SrZn4Sn3 [P4/mmm] was studied in r2SCAN, where its shortest Zn–Sn bond length equals 2.72 Å and its shortest Sr–Zn bond length equals 3.60 Å.
Rb₂Ag(SCN)₃ [P2₁/c] was studied in r2SCAN, where its shortest C–N bond length equals 1.17 Å, its shortest C–S bond length equals 1.64 Å, its shortest Ag–S bond length equals 2.52 Å and its shortest Rb–N bond length equals 2.96 Å.
Co2PtSi2 [P4/mbm] was studied in r2SCAN, where its shortest Co–Si bond length equals 2.34 Å and its shortest Pt–Si bond length equals 2.52 Å.
Cu₆ZrWS₈ [F4̄3m] was studied in r2SCAN, where its shortest W–S bond length equals 2.26 Å, its shortest Cu–S bond length equals 2.32 Å and its shortest Zr–S bond length equals 2.40 Å.
Mn₂MoAl [P4/mmm] was studied in r2SCAN, where its shortest Mn–Mo bond length equals 2.65 Å and its shortest Mn–Al bond length equals 2.69 Å.
NbNi₂Pd₃ [Cmmm] was studied in r2SCAN, where its shortest Ni–Pd bond length equals 2.63 Å, its shortest Nb–Ni bond length equals 2.65 Å and its nearest-neighbour Pd–Pd distance equals 2.65 Å.
Cu₂TiSn [P6₃/mmc] was studied in r2SCAN, where its nearest-neighbour Cu–Cu distance equals 2.39 Å, its shortest Cu–Sn bond length equals 2.57 Å and its shortest Cu–Ti bond length equals 2.72 Å.
Within r2SCAN, Ca₅Sn₂N₆ [C2/m] is found to have a shortest Sn–N bond length of 2.04 Å and a shortest Ca–N bond length of 2.28 Å.
Within r2SCAN, MoNi9Zn2 [P4/mmm] is found to have a shortest Ni–Zn bond length of 2.48 Å, a nearest-neighbour Ni–Ni distance of 2.50 Å and a shortest Mo–Ni bond length of 2.51 Å.
Zr₂CuGa₃ [Cm] was studied in r2SCAN, where its shortest Cu–Ga bond length equals 2.38 Å, its nearest-neighbour Ga–Ga distance equals 2.50 Å and its shortest Zr–Ga bond length equals 2.85 Å.
La₃PdZn [C2/m] was studied in r2SCAN, where its nearest-neighbour Zn–Zn distance equals 2.46 Å, its nearest-neighbour Pd–Pd distance equals 3.00 Å, its shortest La–Pd bond length equals 3.01 Å and its nearest-neighbour La–La distance equals 3.11 Å.
Within r2SCAN+U, Sr₂Fe(PO₄)₃ [C2/c] is found to have a shortest P–O bond length of 1.53 Å, a shortest Fe–O bond length of 1.96 Å and a shortest Sr–O bond length of 2.45 Å.
TiNb₃C₂As₂ [P3m1] was studied in r2SCAN, where its shortest Ti–C bond length equals 2.19 Å, its shortest Nb–C bond length equals 2.22 Å, its shortest Ti–As bond length equals 2.62 Å and its shortest Nb–As bond length equals 2.65 Å.
Within r2SCAN+U+rVV10, Ca₃VBr₈ [R3̄m] is found to have a shortest V–Br bond length of 2.69 Å and a shortest Ca–Br bond length of 2.85 Å.
Within r2SCAN, Nb2Mo3 [I4/mmm] is found to have a nearest-neighbour Mo–Mo distance of 2.72 Å and a shortest Nb–Mo bond length of 2.77 Å.
YBiBr₆ [C2] was studied in r2SCAN+rVV10, where its shortest Y–Br bond length equals 2.80 Å and its shortest Bi–Br bond length equals 2.86 Å.